Calculated properties

1. Hf3Zn2Sn (space group P4/mmm, no. 123): GGA-PBEsol density of states within about 0.2 eV of the Fermi level 0.706 states/eV per atom, Drude plasma energy (mean over directions) 4.123 eV, Drude plasma energy (in the basal plane) 4.707 eV, Drude plasma energy (along c) 2.583 eV, resistivity times mean free path, ρλ (mean over directions) 13.84 10⁻¹⁶ Ω m², resistivity times mean free path, ρλ (in the basal plane) 10.70 10⁻¹⁶ Ω m²